Computed values

Crystal; Space group; Case; Functional; Remark; Result
ordered Hg0.5Cd0.5S0.5Te0.5; R3m; (11-20)-oriented surface, film 4.4 angstroms in thickness; revPBE; doubtful: it includes the strain energy of another functional's geometry; surface energy 0.1 J/m2
HfWS2Se2; P3m1; neutral vacancy on the selenium sublattice (V_Se) (next to 3 W), 24-atom simulation cell; optB88-vdW; -; density of states within about 0.4 eV of the Fermi level 0.296 states/eV per atom
MgSiAsP; I2_12_12_1; -; optB88-vdW; -; formation energy -0.4 eV/atom
InScAl2O6; P21/c; (001) surface, 7.7 Å film; PBEsol0; -; ionization potential 7.5 eV